r2SCAN+rVV10 run on RbNbCl6 in R-3m, (11-20) facet, d_slab = 4.8 Å finished: electron affinity (EA) = 5.13 eV
r2SCAN run on ZrAg4 in Immm finished: DOS near EF (about ±0.2 eV) = 0.432 states/eV per atom
PET-OMat-S (machine-learned potential) run on LaIr2GaGe in P4/nmm, (100) facet, d_slab = 10.5 Å finished: surface energy γ = 1.24 J/m²
r2SCAN run on Y10In3Te3 in P-62m, substitutional Se on the Te site (Se_Te), site fraction 1/6 finished: cell length a = 8.961 Å, unit-cell parameter c = 6.445 Å, ⟨d⟩ from the doped site to its 11 NNs = 3.323 Å, relative change in volume per atom = -0.955 %
MACE-MPA-0 (machine-learned potential) run on Ba2Nb2O7 in C2/m finished: B0 = 48 GPa
SCAN+rVV10 run on Cs2MgCrH6 in P-3m1 finished: formation energy = -0.29 eV/atom
HSE06 run on ZrCuGe in P4/nmm, Ni substituting for Cu, 1 in 8 finished: DOS near EF (about ±0.4 eV) = 0.323 states/eV per atom
PBE0 run on Rb2TlInO4 in P2/m, neutral In vacancy, 32-atom cell finished: calculated energy gap between occupied and unoccupied states = 0.000 eV, net spin magnetisation per cell = 3 μ_B, highest spin moment of any atom = 0.282 μ_B
r2SCAN+D4 run on Cd3Zn4Se7 in R3, substitutional Cu on the Cd site (Cu_Cd), site fraction 1/6 (remark: doubtful: the moment doesn't fit the electron count, so bands are partly filled on this k-mesh) finished: net spin magnetisation per cell = 0.798 μ_B, highest spin moment of any atom = 0.281 μ_B
PBEsol run on KAgF5 in C2/m, (100) surface, 8.5 Å film finished: surface energy γ = 0.09 J/m²
r2SCAN run on IrAg2Zn8 in Immm, (001) facet, d_slab = 17.0 Å finished: electron work function = 4.04 eV
N12 run on Zr2TiGa2 in C2/m, Mo substituting for Ti, 1 in 7 finished: DOS near EF (about ±0.4 eV) = 0.968 states/eV per atom
r2SCAN run on β-Y2NCl3 in C2/m, Br substituting for Cl (site 2 of 3), 1 in 18 finished: substitution energy = 0.57 eV
r2SCAN+rVV10 run on In2SSe2 in C2/m, sheet, 2 ML finished: energy of cleavage = 0.26 J/m²
r2SCAN+SOC run on BaCu2Si in P63/mmc, (10-10) facet, d_slab = 10.7 Å finished: surface energy γ = 1.09 J/m²
PBEsol+DMFT run on FeCoNi3 in I4mm finished: max. long-lived d moment (PM state) = 2.148 μ_B, largest instantaneous d-shell moment m_inst = 2.574 μ_B
PBEsol run on Mn2PdAu3 in Cmmm, neutral Au on the Pd site (Au_Pd), 36-atom supercell, referenced to the pure elements finished: defect formation energy = 0.52 eV
r2SCAN run on 211 MAX phase Nb2AlC, substitutional Pd on the Al site (Pd_Al), site fraction 1/8 (remark: doubtful) finished: substitution energy = 0.90 eV
PBEsol run on Ta2SnSe4 in Imm2, (100) facet, d_slab = 8.5 Å finished: DOS near EF (about ±0.2 eV) = 0.481 states/eV per atom
HSE06 run on ScGaAl, (001) film, film thickness ~8 Å, plane indexed on the ordered lattice, Ge replacing the outermost Ga atoms finished: electron work function = 3.13 eV
PET-OMat-S (machine-learned potential) run on V7Ir in I4/mmm, neutral Ir on the vanadium site (Ir_V) (site 1 of 3), 32-atom simulation cell, V-rich chemical potentials finished: defect formation energy = 1.31 eV
MACE-MPA-0 (machine-learned potential) run on Sn5SiGe8 in Cm finished: B0 = 53 GPa
PBEsol+DMFT run on ordered Zr0.5Ti0.5NbN2 in P3m1, neutral Ti vacancy (V_Ti), 32-atom simulation cell finished: max. long-lived d moment (PM state) = 0.074 μ_B, largest instantaneous d-shell moment m_inst = 1.573 μ_B
HISS run on BaSr3Zn2 in P4mm, (110) surface, 11.1 Å film finished: calculated electronic band gap = 0.00 eV
r2SCAN+rVV10 run on kagome-staircase Ni3V2O8, substitutional Ir on the vanadium site (Ir_V), site fraction 1/4 finished: substitution energy = 8.38 eV
HSE06 run on MoSTe in Imm2, sheet, 2 ML finished: calculated electronic band gap = 1.47 eV
MVS run on Mg2Pd3As2 in C2/m, neutral Pd on the Mg site (Pd_Mg), 28-atom simulation cell finished: DOS near EF (about ±0.4 eV) = 0.374 states/eV per atom
r2SCAN run on Pd3Tl2Se2 in R-3m, substitutional S on the Se site (S_Se), site fraction 1/8 finished: cell length a = 5.853 Å, unit-cell parameter c = 14.95 Å, ⟨d⟩ from the doped site to its 3 NNs = 2.339 Å, relative change in volume per atom = -0.643 %
HISS run on LaAt3, sheet finished: electron affinity (EA) = 3.44 eV
HSE06 run on YRuP in P-62m, neutral interstitial H (H_i), 27-atom supercell, referenced to the pure elements (remark: doubtful: it includes the strain energy of another functional's geometry) finished: defect formation energy = 0.26 eV
r2SCAN run on CoCl3 in R-3 (remark: doubtful: it includes the strain energy of another functional's geometry) finished: formation energy = -0.87 eV/atom
GAM run on Ti3InN in R-3m finished: calculated energy gap between occupied and unoccupied states = 0.000 eV